Calculated properties

LaMg6Al2 (P4/mmm) by PET-OMat-S (machine-learned potential) -> heat of formation -0.14 eV atom⁻¹
Ba4Si2SeS7 (P1) by HSE06 (remark: doubtful: it includes the strain energy of another functional's geometry) -> heat of formation -1.79 eV atom⁻¹
BaHfSb2 (R-3m) by SevenNet-0 (machine-learned potential) -> incompressibility 50 GPa
HgBeZn2S2Se2 (P2) by MACE-MPA-0 (machine-learned potential) -> isotropic shear modulus μ (Hill approximation) 26.72 GPa, VRH Young's modulus 69.87 GPa, highest zone-center phonon frequency of the computed cell 428.1 cm-1, mixing energy relative to HgZn3S2Se2 and HgBe3S2Se2 in the Cmm2 structure -2.990 meV/atom, Poisson's ratio from the Hill-averaged bulk and shear moduli 0.307, polycrystalline longitudinal elastic wave velocity vl 4.236 km s⁻¹
ZrNbNiSi3 (Amm2) by r²SCAN (remark: without LO-TO splitting) -> highest optical phonon frequency at Γ 388 cm-1
CaTlSbBr5Cl (P1) by HSE06 -> theoretical band gap Eg 3.38 eV
V3Ag (Cmmm), with the lattice vectors of V3Zn by PBEsol -> λ 0.586, electronic mean free path ℓ at 300 K 3.980 nm
B19 MoRh, +2.4% [010] uniaxial strain, lateral dimensions fixed by PET-OMAD-S (machine-learned potential) -> energy relative to the unstrained structure 10.54 meV/atom, longitudinal stress in uniaxial tension (+) or compression (−) 10.14 GPa